Computed values

In₃AlGa₂N₆ [#157]
functional: PBE0
computed minimum direct energy gap: 2.542 eV

ZrSi₅N₈ [#166]
functional: r2SCAN+rVV10
computed minimum direct energy gap: 2.099 eV

Ba2LiScO4 [P4/mmm], +1% biaxial strain in the (001) plane
functional: DFT (PBE)
computed minimum direct energy gap: 1.955 eV

alpha-LiAlO₂, -1.5% uniaxial strain along [0001]
functional: HSE06@PBE
computed minimum direct energy gap: 8.192 eV

hexagonal diamond Si
functional: DFT-LDA
computed minimum direct energy gap: 0.968 eV
expt.: Si (Fd-3m): smallest direct gap = 3.4 eV (298 K, at Γ)

In₄TeSe₂S, 2D sheet
functional: HSE06@PBE
computed minimum direct energy gap: 1.985 eV

BaS2 [C2/c], +2.25% shear strain between [100] and [010]
functional: r2SCAN meta-GGA
computed minimum direct energy gap: 1.878 eV

CaGaSiH [#156]
functional: GW (G0W0 from PBE)
computed minimum direct energy gap: 1.871 eV